{"formula": "chalcopyrite magnesium silicon phosphide", "xc": "SOGGA", "calculated largest energy gap near the Fermi level [eV]": 0.999, "calculated highest occupied to lowest unoccupied eigenvalue gap [eV]": 0.999, "experiment": "band gap 2.03 eV (chalcopyrite, 298 K, pseudodirect, E perpendicular to c, photoconductivity)"}
{"formula": "rhombohedral InAl2BAs4", "sg": "R3m", "case": "neutral arsenic-on-aluminum antisite (As_Al) (site 2 of 2), 32-atom supercell, referenced to the pure elements", "xc": "r2SCAN+rVV10", "remark": "doubtful", "E_f [eV]": 2.6}
{"formula": "Hg6SeTe5", "sg": "Pm", "case": "neutral Te vacancy (site 2 of 5), 24-atom cell, from the pure elements", "xc": "PET-MAD-S 1.6 (machine-learned potential)", "E_f [eV]": 1.5}
{"formula": "tetragonal Ti2WB2", "sg": "P4/mbm", "xc": "PBEsol", "lowest q = 0 optical phonon frequency ν_opt (minus sign if imaginary) [cm⁻¹]": 148.1}
{"formula": "tetragonal Sc2Cu4Ga3Al", "sg": "P-4m2", "case": "substitutional iron impurity at the aluminum site (Fe_Al), 1-in-4 replacement", "xc": "r2SCAN+rVV10", "remark": "doubtful: it includes the strain energy of another functional's geometry", "substitution energy E_sub [eV]": 1.6}
{"formula": "orthorhombic CdHg3Zn4Te8", "sg": "Pmm2", "case": "substitutional aluminum impurity at the mercury site (Al_Hg) (site 2 of 2), 1-in-6 replacement", "xc": "OFR2", "remark": "doubtful: it includes the strain energy of another functional's geometry", "substitution energy E_sub [eV]": 0.1}
{"formula": "monoclinic In2HfSe3", "sg": "P21/m", "case": "neutral hafnium self-interstitial (Hf_i), supercell size: 48 atoms", "xc": "LDA", "highest spin moment of any atom [μ_B]": 0.001}
{"formula": "Ag2MnCr2S6", "sg": "C2/m", "case": "(110) surface, 10.1 Å film", "xc": "WC", "ionisation energy [eV]": 5.0}
{"formula": "Ti4GaAlN2", "sg": "P-6m2", "case": "neutral Ti vacancy (site 1 of 2), 32-atom cell", "xc": "TM", "density of states within about 0.4 eV of the Fermi energy [states/eV per atom]": 0.423}
{"formula": "monoclinic Sc5MoN6", "sg": "C2/m", "xc": "PBEsol", "bulk modulus K [GPa]": 238}
{"formula": "rhombohedral SrAl2As2", "sg": "R-3m", "case": "neutral strontium-site vacancy (V_Sr), 35-atom supercell, referenced to the pure elements", "xc": "PBEsol", "E_f [eV]": 3.1}
{"formula": "orthorhombic Fe3Pt4Ni4", "sg": "Immm", "xc": "SevenNet-0 (machine-learned potential)", "remark": "doubtful: it relaxed to a cell whose proportions differ from the given one's by over 8%", "heat of formation [eV/atom]": -0.1}